Task: estimate the r²SCAN+rVV10//rev-vdW-DF2 result for the reaction CHCHC(CHC)CHC* + O* → CCHC(CHC)CHC* + OH* on Co(0001) (remark: not checked against measurements; its magnetic state may differ from rev-vdW-DF2's).
Answer: energy change of the surface reaction, each species adsorbed on its own 0.32 eV

Task: estimate the r²SCAN+rVV10//rev-vdW-DF2 result for the CH2C(CH2)NCHC* → CH2C(CH2)N* + CHC* step on the Ni-terminated (100) facet of δ-Ni2Si, indexed with b < a < c (remark: not checked against measurements; the surface itself rearranges).
Answer: energy change of the surface reaction, each species adsorbed on its own 0.13 eV

Q: What does r²SCAN+rVV10//rev-vdW-DF2 give for cyclo[CH(SiI3)CHCHCHCH]* → Cp(ads) + SiI3* on the Si-terminated (111) surface of CoSi2 (remark: not checked against measurements)?
A: The energy change of the surface reaction, each species adsorbed on its own is -0.98 eV.

Task: estimate the optB88-vdW//rev-vdW-DF2 result for the reaction (Cp)* → cyclo[CCHCHCHCH]* + H* on Ru/Si-terminated CsCl-type RuSi(110) (remark: not checked against measurements).
Answer: energy change of the surface reaction, each species adsorbed on its own 0.30 eV

Q: What does r²SCAN+rVV10//rev-vdW-DF2 give for scission of surface-bound CHCHO into surface-bound HCO and CH on Pt(111) (remark: not checked against measurements)?
A: The energy change of the surface reaction, each species adsorbed on its own is -0.57 eV.

Task: estimate the rev-vdW-DF2//r²SCAN+rVV10 result for the etch step (*O)3ZrF + HCl(g) → (*O)2ZrClF···*OH (HCl adding across the Zr-O back bond; Zr in place of the reacting Si atom) on α-cristobalite SiO2(101) with 4.9 single silanols per nm² (1.63 nm² cell) (remark: not checked against measurements).
Answer: E_rxn (product minus isolated reactants) -0.58 eV and reaction energy from separated reactants to product at the most favorable site found -0.89 eV

Task: estimate the r²SCAN+rVV10 result for the reaction MoCl5 → MoCl4* + Cl* at a full inhibitor layer of acetone (bound by acetone → C3H5O* + ½ H2; 4.6 per nm²), less one molecule per cell, on bare Mo(110) (1.54 nm² cell) (remark: not checked against measurements; other bonds change too; the inhibitors move aside, over an unknown barrier).
Answer: ΔEr for forming the adsorbed products from the non-interacting reactants -4.22 eV

Task: estimate the r²SCAN+rVV10//rev-vdW-DF2 result for the reaction cyclo[C(C(CH)(CH3))CHCHC(CH2)CHCH]* + O* → cyclo[C(C(C)(CH3))CHCHC(CH2)CHCH]* + OH* on Ru(10-11) (remark: not checked against measurements).
Answer: energy change of the surface reaction, each species adsorbed on its own 0.20 eV

Task: estimate the rev-vdW-DF2 result for the reaction CH3N(C)CH2* → CH3N(C)CH* + H* on Rh(111) (remark: not checked against measurements).
Answer: energy change of the surface reaction, each species adsorbed on its own 0.17 eV

Task: estimate the r²SCAN+rVV10//rev-vdW-DF2 result for *Co(CH2CHCH2)(CO)3 + *H → *Co(CO)3 + *CH3CHCH2 on the mixed Co/Si-terminated CoSi(100) surface (remark: this method puts whole depositions too far uphill; the energy of spin polarization is rev-vdW-DF2's; the slab's lower magnetic state isn't used).
Answer: energy change of the surface reaction, each species adsorbed on its own -1.74 eV

Task: estimate the HSE06-D3(BJ)//r²SCAN+rVV10 result for the reaction Cl* + H* → HCl(g) (recombinative desorption) at the two atoms of one dimer (Si-Cl and Si-H) on otherwise clean Si(001)-2×1 at ε∥ = −3.0% (2.22 nm² simulation cell) (remark: not checked against measurements).
Answer: energy of reaction to the separated products 2.79 eV

Q: What does r²SCAN+rVV10 give for the reaction Mo(cht)(CO)3 → Mo(cht)(CO)2* + CO* (Mo(cht)(CO)3 = tricarbonyl(cycloheptatriene)molybdenum) on clean (111) surface of copper (0.88 nm² periodic slab model) (remark: not checked against measurements)?
A: The reaction energy with the products still adsorbed and the surface annealed, referenced to the separated reactants is -2.00 eV.

Q: What does optB88-vdW//rev-vdW-DF2 give for the dissociation of adsorbed HF into adsorbed F and H on Ir(211) (remark: not checked against measurements)?
A: The energy change of the surface reaction, each species adsorbed on its own is -0.84 eV.

Task: estimate the rev-vdW-DF2 result for TaCl5(a) + H(a) → TaCl4(a) + HCl(a) on TaSi2(10-12) (Si-terminated) (remark: this method puts whole depositions too far uphill).
Answer: energy change of the surface reaction, each species adsorbed on its own 1.04 eV

Task: estimate the r²SCAN+rVV10//rev-vdW-DF2 result for CH3NH* → CH2NH* + H* on N/Ti-terminated TiN(100) (remark: not checked against measurements).
Answer: energy change of the surface reaction, each species adsorbed on its own 1.14 eV

Task: estimate the rev-vdW-DF2//r²SCAN+rVV10 result for the reaction [C2H5O]* + Ru(tmm)(CO)3 → [C2H5O]Ru(tmm)(CO)2* + CO (Ru(tmm)(CO)3 = tricarbonyl(trimethylenemethane)ruthenium) at a full inhibitor layer of ethanol (bound by EtOH + OH* → C2H5O* + H2O; 5.6 per nm²), less one molecule per cell, on OH-covered Cu2O(100) (5.6 bridging OH per nm²), a model for native Cu oxide (1.43 nm² periodic slab model) (remark: not checked against measurements; a surface atom is drawn up, over an unknown barrier).
Answer: ΔEr for forming the adsorbed products from the non-interacting reactants 1.92 eV and net reaction energy with reactants and products at infinite separation 3.04 eV